Calculations on the (110) surface plane of Ni1 Pt4 (I4/m) (4.3 Å film) with HSE06 yield an electronic density of states near the Fermi level (within about 0.2 eV) of 0.501 states/eV per atom, an electron spin polarization in an energy window around E_F of -30.25 % and a maximum spin magnetic moment on a single atom of 1.519 μ_B.
With HSEsol, we obtain for H_{i}^0 in C4 Mo1 Nb1 Ti6 (R3m) (24-atom cell) an electronic density of states near the Fermi level (within about 0.4 eV) of 0.486 states/eV per atom.